Simulation summary

r²SCAN gives monoclinic Cs<sub>2</sub>PtC<sub>4</sub>N<sub>4</sub>Br<sub>2</sub> (C2/c, monoclinic) an elastic stiffness constant C<sub>46</sub> of 3.0 GPa.